Simulation summary

We ran r2SCAN meta-GGA on Ti2NbSe4 [C2/m] and found that its quadrupole coupling size (Nb) is 24.3 MHz and its highest NQR line (Nb) is 3.95 MHz.
We ran r2SCAN meta-GGA on TiNbAuZn [Pmmm, #47] and found that its quadrupole coupling size (Nb) is 30.4 MHz, its highest NQR line (Nb) is 5.04 MHz, its field gradient Vzz (Zn) is -4.41 ×10²¹ V/m², its field gradient's asymmetry (Zn) is 0.41, its quadrupole coupling size (Zn) is 13.0 MHz and its highest NQR line (Zn) is 3.78 MHz.
When RbKPbF$_{6}$ [P$\bar{3}$1c, #163] is calculated with r2SCAN meta-GGA, the quadrupole coupling size (K) is 2.60 MHz, the highest NQR line (K) is 1.30 MHz, the field gradient Vzz (Pb) is 7.01 ×10²¹ V/m², the field gradient's asymmetry (Pb) is 0.00, the field gradient Vzz (F) is 13.1 ×10²¹ V/m² and the field gradient's asymmetry (F) is 0.05.
We ran r2SCAN meta-GGA on Ba$_{3}$Al$_{2}$Ge$_{2}$ [Immm, #71] and found that its quadrupole coupling size (Ge) is 10.4 MHz and its highest NQR line (Ge) is 1.64 MHz.
We ran r2SCAN+U on Ba$_{2}$Fe$_{11}$Ge$_{2}$O$_{22}$ [P$\bar{3}$m1, #164] and found that its quadrupole coupling size (Ge) is 44.0 MHz and its highest NQR line (Ge) is 7.33 MHz.
We ran r2SCAN+rVV10 on Bi$_{3}$OTe$_{3}$ [P6$_{3}$/m, #176] and found that its quadrupole coupling size (O) is 5.76 MHz, its highest NQR line (O) is 1.73 MHz, its field gradient Vzz (Te) is -16.6 ×10²¹ V/m² and its field gradient's asymmetry (Te) is 0.75.
When InAsSe [Pnma, #62] is calculated with r2SCAN+rVV10, the quadrupole coupling size (As) is 87.6 MHz, the highest NQR line (As) is 49.0 MHz, the field gradient Vzz (Se) is -5.85 ×10²¹ V/m² and the field gradient's asymmetry (Se) is 0.07.
When La2CoAl4Ge2 [I4/mmm] is calculated with r2SCAN meta-GGA, the quadrupole coupling size (Co) is 9.52 MHz, the highest NQR line (Co) is 2.04 MHz, the field gradient Vzz (Al) is 3.81 ×10²¹ V/m², the field gradient's asymmetry (Al) is 0.75, the quadrupole coupling size (Al) is 13.5 MHz and the highest NQR line (Al) is 3.72 MHz.
We ran r2SCAN+rVV10 on GeO [Pbcm, #57] and found that its quadrupole coupling size (O) is 3.60 MHz and its highest NQR line (O) is 1.06 MHz.
When PbBiO$_{2}$Br [Cmcm, #63] is calculated with r2SCAN meta-GGA, the quadrupole coupling size (Br) is 20.3 MHz and the highest NQR line (Br) is 10.2 MHz.
We ran r2SCAN+rVV10 on SrMgCdBr$_{6}$ [P$\bar{3}$1c, #163] and found that its quadrupole coupling size (Mg) is 0.101 MHz, its highest NQR line (Mg) is 0.030 MHz, its field gradient Vzz (Cd) is 0.54 ×10²¹ V/m², its field gradient's asymmetry (Cd) is 0.00, its field gradient Vzz (Br) is -16.0 ×10²¹ V/m² and its field gradient's asymmetry (Br) is 0.31.
When MgCo$_{4}$P$_{2}$ [P4$_{2}$/mnm, #136] is calculated with r2SCAN meta-GGA, the quadrupole coupling size (Co) is 30.8 MHz, the highest NQR line (Co) is 6.29 MHz, the field gradient Vzz (P) is 3.46 ×10²¹ V/m² and the field gradient's asymmetry (P) is 0.22.
We ran r2SCAN+rVV10 on K$_{3}$As$_{2}$Br$_{6}$Cl$_{3}$ [P$\bar{3}$m1, #164] and found that its quadrupole coupling size (Br) is 300 MHz, its highest NQR line (Br) is 150 MHz, its field gradient Vzz (Cl) is 13.2 ×10²¹ V/m², its field gradient's asymmetry (Cl) is 0.04, its quadrupole coupling size (Cl) is 26.0 MHz and its highest NQR line (Cl) is 13.0 MHz.
When LaIr$_{2}$Ge [I4$_{1}$/amd, #141] is calculated with r2SCAN meta-GGA, the quadrupole coupling size (Ge) is 22.7 MHz and the highest NQR line (Ge) is 3.76 MHz.
We ran r2SCAN meta-GGA on CuAuSe$_{3}$S [P2$_{1}$/m, #11] and found that its quadrupole coupling size (S) is 36.3 MHz and its highest NQR line (S) is 18.8 MHz.
When ZrTiN2 [P4/mmm] is calculated with r2SCAN meta-GGA, the quadrupole coupling size (Ti) is 3.89 MHz and the highest NQR line (Ti) is 0.833 MHz.
We ran r2SCAN meta-GGA on CoS2 [Pa-3] and found that its quadrupole coupling size (S) is 28.9 MHz and its highest NQR line (S) is 14.4 MHz.
When Sc2S [P63/mmc] is calculated with r2SCAN meta-GGA, the quadrupole coupling size (S) is 3.73 MHz and the highest NQR line (S) is 1.87 MHz.
We ran r2SCAN meta-GGA on TiV$_{2}$B$_{2}$ [P4/mbm, #127] and found that its quadrupole coupling size (V) is 1.03 MHz, its highest NQR line (V) is 0.217 MHz, its field gradient Vzz (B) is 0.30 ×10²¹ V/m², its field gradient's asymmetry (B) is 0.18, its quadrupole coupling size (B) is 0.291 MHz and its highest NQR line (B) is 0.146 MHz.
When MgGeF$_{6}$·6H$_{2}$O [P2$_{1}$/c, #14] is calculated with r2SCAN+rVV10, the quadrupole coupling size (Ge) is 1.50 MHz and the highest NQR line (Ge) is 0.229 MHz.
We ran r2SCAN meta-GGA on V$_{2}$MoCr$_{3}$ [Cmmm, #65] and found that its quadrupole coupling size (Mo) is 0.283 MHz and its highest NQR line (Mo) is 0.082 MHz.
When LiCaSnN [I4mm] is calculated with r2SCAN meta-GGA, the quadrupole coupling size (Ca) is 6.97 MHz, the highest NQR line (Ca) is 1.49 MHz, the field gradient Vzz (Sn) is -13.2 ×10²¹ V/m², the field gradient's asymmetry (Sn) is 0.00, the field gradient Vzz (N) is 5.62 ×10²¹ V/m² and the field gradient's asymmetry (N) is 0.00.
When TiNi2Cu [I4/mmm] is calculated with r2SCAN meta-GGA, the quadrupole coupling size (Ni) is 0.387 MHz, the highest NQR line (Ni) is 0.194 MHz, the field gradient Vzz (Cu) is -4.09 ×10²¹ V/m², the field gradient's asymmetry (Cu) is 0.00, the quadrupole coupling size (Cu) is 21.8 MHz and the highest NQR line (Cu) is 10.9 MHz.
When Na$_{2}$[B(OH)$_{4}$]Cl [P4/nmm, #129] is calculated with r2SCAN meta-GGA, the quadrupole coupling size (H) is 0.283 MHz, the highest NQR line (H) is 0.218 MHz, the field gradient Vzz (B) is 0.14 ×10²¹ V/m², the field gradient's asymmetry (B) is 0.00, the quadrupole coupling size (B) is 0.138 MHz and the highest NQR line (B) is 0.069 MHz.